{"formula": "tetragonal Ge2 La1 Mg1 Sc1", "sg": "I-4m2", "xc": "r²SCAN", "electrons per atom (filled shells, La 5d)": 2.2, "band centre from the Fermi level (filled shells, La 5d) [eV]": -2.06, "electrons per atom (filled shells, La 4f)": 0.2, "band centre from the Fermi level (filled shells, La 4f) [eV]": -1.48, "electrons per atom (filled shells, Sc 3d)": 1.9, "band centre from the Fermi level (filled shells, Sc 3d) [eV]": -1.60}
{"formula": "orthorhombic Ga6 V6 Zr1", "sg": "Immm", "xc": "r²SCAN", "electrons per atom (filled shells, Ga 4p)": 2.3, "band centre from the Fermi level (filled shells, Ga 4p) [eV]": -2.65}
{"formula": "InTe", "sg": "R3m", "xc": "r2SCAN+rVV10", "electrons per atom (filled shells, In 5s)": 1.2, "band centre from the valence band top (filled shells, In 5s) [eV]": -5.99, "electrons per atom (filled shells, In 5p)": 1.8, "electrons per atom (filled shells, Te 5s)": 1.7, "band centre from the valence band top (filled shells, Te 5s) [eV]": -11.33, "electrons per atom (filled shells, Te 5p)": 4.3}
{"formula": "monoclinic Al2 B1 Bi1 O6", "sg": "C2/c", "xc": "r²SCAN", "electrons per atom (filled shells, B 2p)": 1.0, "band centre from the valence band top (filled shells, B 2p) [eV]": -5.47, "electrons per atom (filled shells, O 2p)": 5.1, "band centre from the valence band top (filled shells, O 2p) [eV]": -2.77}
{"formula": "monoclinic O3 Rb1 Re1 S1", "sg": "P21/c", "xc": "r²SCAN", "electrons per atom (filled shells, S 3p)": 4.5, "band centre from the valence band top (filled shells, S 3p) [eV]": -0.99}
{"formula": "hexagonal Al1 C2 Ge1 Mn4", "sg": "P-6m2", "xc": "r²SCAN", "electrons per atom (filled shells, Ge 4p)": 2.9, "band centre from the Fermi level (filled shells, Ge 4p) [eV]": -4.72, "electrons per atom (filled shells, C 2p)": 3.4, "band centre from the Fermi level (filled shells, C 2p) [eV]": -5.48}
{"formula": "monoclinic B1 Bi1 O3", "sg": "P21/c", "xc": "r²SCAN", "electrons per atom (filled shells, O 2p)": 5.0, "band centre from the valence band top (filled shells, O 2p) [eV]": -3.41}
{"formula": "Mg4Pd7Au", "sg": "P-1", "xc": "r²SCAN", "electrons per atom (filled shells, Pd 4d)": 9.6, "band centre from the Fermi level (filled shells, Pd 4d) [eV]": -2.69, "electrons per atom (filled shells, Au 5d)": 9.7, "band centre from the Fermi level (filled shells, Au 5d) [eV]": -4.64}
{"formula": "La5Ni5Zn2", "sg": "C2/m", "xc": "r²SCAN", "electrons per atom (filled shells, La 5d)": 2.5, "band centre from the Fermi level (filled shells, La 5d) [eV]": -2.01, "electrons per atom (filled shells, La 4f)": 0.2, "band centre from the Fermi level (filled shells, La 4f) [eV]": -1.50, "electrons per atom (filled shells, Ni 3d)": 8.9, "band centre from the Fermi level (filled shells, Ni 3d) [eV]": -1.83}
{"formula": "LaTiSi2O7", "sg": "C2", "xc": "r2SCAN+U", "electrons per atom (filled shells, La 5d)": 1.1, "band centre from the valence band top (filled shells, La 5d) [eV]": -5.22, "electrons per atom (filled shells, La 4f)": 0.2, "band centre from the valence band top (filled shells, La 4f) [eV]": -4.10, "electrons per atom (filled shells, Ti 3d)": 2.0, "band centre from the valence band top (filled shells, Ti 3d) [eV]": -2.95}
{"formula": "triclinic Br6 In1 Na2 V1", "sg": "P1", "xc": "r2SCAN+U+rVV10", "electrons per atom (filled shells, In 5s)": 1.9, "band centre from the valence band top (filled shells, In 5s) [eV]": -2.48, "electrons per atom (filled shells, In 5p)": 0.9, "electrons per atom (filled shells, V 3d)": 3.4, "band centre from the valence band top (filled shells, V 3d) [eV]": -2.30, "electrons per atom (filled shells, Br 4p)": 5.5}
{"formula": "rhombohedral Ca1 Pd2 Pt7 Sr2", "sg": "R-3m", "xc": "r²SCAN", "electrons per atom (filled shells, Pd 4d)": 9.4, "band centre from the Fermi level (filled shells, Pd 4d) [eV]": -2.60, "electrons per atom (filled shells, Pt 5d)": 9.1, "band centre from the Fermi level (filled shells, Pt 5d) [eV]": -3.19}
{"formula": "orthorhombic H3 S1 Tl1", "sg": "Pmc21", "xc": "r2SCAN+rVV10", "electrons per atom (filled shells, Tl 6s)": 1.9, "band centre from the valence band top (filled shells, Tl 6s) [eV]": -4.10, "electrons per atom (filled shells, Tl 6p)": 0.9, "electrons per atom (filled shells, H 1s)": 0.8, "band centre from the valence band top (filled shells, H 1s) [eV]": -6.14, "electrons per atom (filled shells, S 3p)": 4.6}
{"formula": "tetragonal Cs4 Te4 V1", "sg": "P42/nmc", "xc": "r2SCAN+rVV10", "electrons per atom (filled shells, Cs 5p)": 6.0, "band centre from the valence band top (filled shells, Cs 5p) [eV]": -8.99, "electrons per atom (filled shells, V 3d)": 3.7, "band centre from the valence band top (filled shells, V 3d) [eV]": -1.93, "electrons per atom (filled shells, Te 5s)": 1.8, "band centre from the valence band top (filled shells, Te 5s) [eV]": -10.38}
{"formula": "tetragonal ordered Ba0.2Sr0.05Ca0.75", "sg": "P4/mmm", "xc": "r²SCAN", "electrons per atom (filled shells, Ba 5p)": 6.0, "band centre from the Fermi level (filled shells, Ba 5p) [eV]": -14.34}
{"formula": "Rb3KAu2As2", "sg": "Pm", "xc": "r2SCAN+rVV10", "electrons per atom (filled shells, As 4s)": 1.8, "band centre from the valence band top (filled shells, As 4s) [eV]": -9.96, "electrons per atom (filled shells, As 4p)": 4.4, "band centre from the valence band top (filled shells, As 4p) [eV]": -1.61}
{"formula": "trigonal Pd12 Sn7 Y2", "sg": "P-3", "xc": "r²SCAN", "electrons per atom (filled shells, Y 4d)": 2.0, "band centre from the Fermi level (filled shells, Y 4d) [eV]": -2.41, "electrons per atom (filled shells, Pd 4d)": 9.4, "band centre from the Fermi level (filled shells, Pd 4d) [eV]": -3.31, "electrons per atom (filled shells, Sn 5s)": 1.4, "band centre from the Fermi level (filled shells, Sn 5s) [eV]": -8.16}
{"formula": "cubic Al20 Ti2 Y1", "sg": "Fd-3m", "xc": "r²SCAN", "electrons per atom (filled shells, Y 4d)": 2.4, "band centre from the Fermi level (filled shells, Y 4d) [eV]": -3.06, "electrons per atom (filled shells, Ti 3d)": 3.4, "band centre from the Fermi level (filled shells, Ti 3d) [eV]": -2.05, "electrons per atom (filled shells, Al 3p)": 2.1, "band centre from the Fermi level (filled shells, Al 3p) [eV]": -4.12}
{"formula": "monoclinic ordered K1.5Na0.5USe3", "sg": "C2/m", "xc": "r2SCAN+rVV10", "electrons per atom (filled shells, K 3p)": 6.0, "band centre from the Fermi level (filled shells, K 3p) [eV]": -14.32, "electrons per atom (filled shells, U 6d)": 2.4, "electrons per atom (filled shells, U 5f)": 2.9, "band centre from the Fermi level (filled shells, U 5f) [eV]": -1.03, "electrons per atom (filled shells, Se 4p)": 4.7}
{"formula": "rhombohedral Al2 O7 Pb1 Sb2", "sg": "R32", "xc": "r²SCAN", "electrons per atom (filled shells, Sb 5s)": 1.4, "band centre from the valence band top (filled shells, Sb 5s) [eV]": -6.18, "electrons per atom (filled shells, Sb 5p)": 1.6, "band centre from the valence band top (filled shells, Sb 5p) [eV]": -3.48, "electrons per atom (filled shells, O 2p)": 5.1, "band centre from the valence band top (filled shells, O 2p) [eV]": -2.99}
{"formula": "orthorhombic Cs1 Gd1 S4 Si1", "sg": "P212121", "xc": "r2SCAN+rVV10", "electrons per atom (filled shells, Cs 5p)": 6.0, "band centre from the valence band top (filled shells, Cs 5p) [eV]": -7.31, "electrons per atom (filled shells, Gd 5d)": 1.7, "electrons per atom (filled shells, Gd 4f)": 7.1, "band centre from the valence band top (filled shells, Gd 4f) [eV]": -4.05, "electrons per atom (filled shells, Si 3p)": 2.2}
{"formula": "orthorhombic Bi1 La12 Ni5", "sg": "Immm", "xc": "r²SCAN", "electrons per atom (filled shells, Bi 6s)": 1.7, "band centre from the Fermi level (filled shells, Bi 6s) [eV]": -11.00, "electrons per atom (filled shells, Bi 6p)": 3.7, "band centre from the Fermi level (filled shells, Bi 6p) [eV]": -2.63}
{"formula": "ScRu2Be2", "sg": "P4/mbm", "xc": "r²SCAN", "electrons per atom (filled shells, Sc 3d)": 1.8, "band centre from the valence band top (filled shells, Sc 3d) [eV]": -2.35, "electrons per atom (filled shells, Ru 4d)": 7.3, "band centre from the valence band top (filled shells, Ru 4d) [eV]": -2.40}
{"formula": "tetragonal Pt4 Rh1 Ru4", "sg": "I4/mmm", "xc": "r²SCAN", "electrons per atom (filled shells, Ru 4d)": 7.1, "band centre from the Fermi level (filled shells, Ru 4d) [eV]": -3.30, "electrons per atom (filled shells, Rh 4d)": 8.2, "band centre from the Fermi level (filled shells, Rh 4d) [eV]": -2.85, "electrons per atom (filled shells, Pt 5d)": 8.8, "band centre from the Fermi level (filled shells, Pt 5d) [eV]": -4.13}
{"formula": "triclinic C8H14Cl5InN6O3", "sg": "P-1", "xc": "r2SCAN+rVV10", "electrons per atom (filled shells, O 2p)": 4.7, "band centre from the valence band top (filled shells, O 2p) [eV]": -3.74, "electrons per atom (filled shells, N 2p)": 3.6, "band centre from the valence band top (filled shells, N 2p) [eV]": -5.86, "electrons per atom (filled shells, H 1s)": 0.5, "band centre from the valence band top (filled shells, H 1s) [eV]": -6.98}
{"formula": "tetragonal In1 Ta2 Ti2", "sg": "I4/mmm", "xc": "r²SCAN", "electrons per atom (filled shells, In 5p)": 2.6, "band centre from the Fermi level (filled shells, In 5p) [eV]": -2.61}
{"formula": "orthorhombic O4 Pa1 Rb3", "sg": "Cmmm", "xc": "r²SCAN", "electrons per atom (filled shells, O 2p)": 4.9, "band centre from the valence band top (filled shells, O 2p) [eV]": -1.65}
{"formula": "tetragonal Al3 Ru4 Si1", "sg": "P4/mmm", "xc": "r²SCAN", "electrons per atom (filled shells, Ru 4d)": 7.6, "band centre from the Fermi level (filled shells, Ru 4d) [eV]": -2.34, "electrons per atom (filled shells, Al 3p)": 2.0, "band centre from the Fermi level (filled shells, Al 3p) [eV]": -3.83, "electrons per atom (filled shells, Si 3p)": 2.5, "band centre from the Fermi level (filled shells, Si 3p) [eV]": -4.69}
{"formula": "rhombohedral ordered K0.5Na0.5SnI3", "sg": "R3", "xc": "r2SCAN+rVV10", "electrons per atom (filled shells, K 3p)": 6.0, "band centre from the valence band top (filled shells, K 3p) [eV]": -14.02, "electrons per atom (filled shells, Sn 5s)": 1.9, "band centre from the valence band top (filled shells, Sn 5s) [eV]": -6.09, "electrons per atom (filled shells, Sn 5p)": 1.7, "electrons per atom (filled shells, I 5p)": 5.4}
{"formula": "Ti2VO2(PO4)2", "sg": "P21/c", "xc": "r2SCAN+U", "electrons per atom (filled shells, Ti 3d)": 1.9, "band centre from the valence band top (filled shells, Ti 3d) [eV]": -5.77, "electrons per atom (filled shells, V 3d)": 3.4, "band centre from the valence band top (filled shells, V 3d) [eV]": -1.09, "electrons per atom (filled shells, P 3p)": 1.0, "band centre from the valence band top (filled shells, P 3p) [eV]": -8.14}
{"formula": "monoclinic As1 Ba1 Bi1 Pt2", "sg": "P21/m", "xc": "r²SCAN", "electrons per atom (filled shells, Bi 6p)": 3.4, "band centre from the Fermi level (filled shells, Bi 6p) [eV]": -3.32, "electrons per atom (filled shells, As 4s)": 1.7, "band centre from the Fermi level (filled shells, As 4s) [eV]": -11.58, "electrons per atom (filled shells, As 4p)": 3.8, "band centre from the Fermi level (filled shells, As 4p) [eV]": -3.83}
{"formula": "cubic H7 Mg1 Nd1 Ni4", "sg": "F-43m", "xc": "r²SCAN", "electrons per atom (filled shells, Nd 5d)": 2.3, "band centre from the Fermi level (filled shells, Nd 5d) [eV]": -3.85, "electrons per atom (filled shells, Ni 3d)": 8.9, "band centre from the Fermi level (filled shells, Ni 3d) [eV]": -2.18, "electrons per atom (filled shells, H 1s)": 1.3, "band centre from the Fermi level (filled shells, H 1s) [eV]": -7.04}